First-principles data

Crystal  Space group  Case  Method  Remark  Result
FePt2Cu  Pmmm  Ru substituting for Fe, 1 in 8  PBEsol  -  substitution energy 1.25 eV
Co₃Cu₃Te₈  R-3m  neutral copper on the tellurium site (Cu_Te) (next to 2 Co and 2 Cu), relative to the pure elements, supercell of 28 atoms  MS-B86bl  doubtful: it includes the strain energy of another functional's geometry  defect formation energy 2.24 eV
(001) CaBi₂O₄ surface  C2/m  18.3 Å thick film  PBEsol  -  ionization potential 5.63 eV
Ta2MnFe  Fm-3m  -  r²SCAN+rVV10  -  density of states within about 0.2 eV of the Fermi level 0.618 states/eV per atom; mean Fermi velocity 3.413 10⁵ m/s; spin polarisation near the Fermi level 64.07 %; largest spin moment on one atom 1.530 μB
ZrPd₅As  P4/mmm  molybdenum replacing zirconium (Mo_Zr), 1/4 substitution  PBEsol  -  substitution energy 3.71 eV
Hf2Pt3Ni3  P63/mmc  Ti substituting for Hf (site 2 of 2), 1 in 12  SOGGA  -  density of states within about 0.4 eV of the Fermi level 0.232 states/eV per atom
MgNi₄O₈  R-3m  phosphorus replacing oxygen (P_O) (3-fold site), 1/16 substitution  PBEsol  not the ground state  net spin moment of the cell 2.998 μB; largest spin moment on one atom 1.415 μB
Ta₅Nb₂Co₆  R-3m  -  PBEsol  -  energy of formation -0.28 eV per atom
TaVO₅  Pnma  arsenic replacing oxygen (As_O) (site 1 of 4), 1/20 substitution  HSE06  -  calculated gap between filled and empty levels 0.000 eV
cinnabar-type mercuric selenide  -  rhenium replacing mercury (Re_Hg), 1/12 substitution  r2SCAN  doubtful: the moment doesn't fit the electron count, so bands are partly filled on this k-mesh  net spin moment of the cell 1.109 μB; largest spin moment on one atom 0.879 μB
(101) gamma-SrRh₂As₂ surface  -  15.2 Å thick film  HSE06  -  calculated band gap 0.00 eV
Hf₃ZrS₂Se₆  Cm  neutral selenium vacancy (V_Se) (site 1 of 4), relative to the pure elements, supercell of 36 atoms  r²SCAN+rVV10  doubtful: it includes the strain energy of another functional's geometry  defect formation energy 3.64 eV
ZnGa₂SnN₄  Pmm2  vanadium replacing tin, 1/4 substitution  r2SCAN  -  lattice constant a 3.256 Å; lattice constant b 6.485 Å; lattice constant c 4.627 Å; mean distance from the doped site to its 4 nearest neighbours 1.904 Å; change in volume per atom -1.875 %
Cd₆S₂Se₃Te  P31m  neutral cadmium vacancy (V_Cd) (next to 2 S, 1 Se and 1 Te), 36-atom host supercell  DSH  -  calculated widest gap near the Fermi level 1.136 eV; largest spin moment on one atom 0.551 μB
HfW2O8  P-3m1  sheet, 3 layers  rVV10  -  ionization potential 9.05 eV
Y₅HfN₆  C2/m  -  PBEsol  -  lowest optical phonon at the zone centre (negative if imaginary) 129.2 cm⁻¹
HfCoPt2  P4/mmm  -  r2SCAN  doubtful: it includes the strain energy of another functional's geometry  energy of formation -0.87 eV per atom
Ca₂CdAsSb  Cmc2₁  -  BLYP  -  calculated band gap 0.75 eV
SnHg₃S₄  I-42m  -  PET-OMat-S (machine-learned potential)  -  volume 28.7 Å³ per atom
L12-ordered CoPt₃  -  zinc replacing cobalt (Zn_Co), 1/8 substitution  SOGGA  -  density of states within about 0.4 eV of the Fermi level 1.295 states/eV per atom; spin polarisation near the Fermi level -42.31 %; largest spin moment on one atom 2.000 μB
RuIr5Ga4  P4/mmm  -  v2-sregTM  -  calculated band gap 0.00 eV
Pd₂Au₇CuSn₆  Pm  silver replacing gold (Ag_Au) (site 5 of 7), x_Ag = 7.14%  PBEsol  doubtful: the cells may differ in a second way, such as a distortion that only some of them made, so their differences needn't come from the stated change  density of states within about 0.4 eV of the Fermi level 0.345 states/eV per atom
NbZnGa  P4/nmm  (100) surface, 9.2 Å film  optB86b-vdW  doubtful: it includes the strain energy of another functional's geometry  surface energy 2.14 J/m²
RbIF  -  (101) film, around 8 Å in thickness, indices relative to the ordered structure's axes, outermost Rb exchanged for Na  PBEsol  -  mean distance to the nearest neighbour 2.409 Å; height between the outermost atoms 4.870 Å; distance from a replaced site to the nearest atom of the rest of the film 2.169 Å